Calculated properties

Crystal, Symmetry, System, Theory, Remark, Result
ordered AgGaS0.5Se1.5, C2, +0.8% equibiaxial strain in (001), HSE, without LO-TO splitting, ω_max(Γ) 335 cm⁻¹
ordered In0.5Ga0.25Al0.25As, I-4, -, PET-MAD-S 1.6 (machine-learned potential), -, average volume per atom 25.5 Å³ per atom
HfTiSi, P4/nmm, -, GGA-PBEsol, -, lowest zone-center optical phonon frequency (negative if imaginary) 108.3 cm⁻¹; phonon-limited basal-plane resistivity at 300 K 28.31 μΩ cm; phonon-limited electrical resistivity ρ_c at 300 K 54.48 μΩ cm; electron-phonon coupling constant λ 0.440; electron MFP at 300 K 3.862 nm
RuY, P63/mmc, -, GGA-PBEsol, -, average volume per atom 22.3 Å³ per atom